Computed values

[DFT (r2SCAN)] BiRuS [P2_1/c]: electrons per atom (filled shells, S 3p) = 4.3, band centre from the valence band top (filled shells, S 3p) = -4.70 eV
[r2SCAN+rVV10] LaAcCuSe4 [P21/m]: electrons per atom (filled shells, Ac 5f) = 0.4, band centre from the Fermi level (filled shells, Ac 5f) = -2.77 eV, electrons per atom (filled shells, Se 4p) = 4.6, band centre from the Fermi level (filled shells, Se 4p) = -3.25 eV